C16H24I4CuN2 [C2] was studied in HSE06+D3, where its avg. NN distance at the I site (3 neighbors) equals 2.686 Å.

Within GGA-PBEsol, MnHgI2 [C2/m] is found to have an avg. NN distance at the I site (3 neighbors) of 2.847 Å.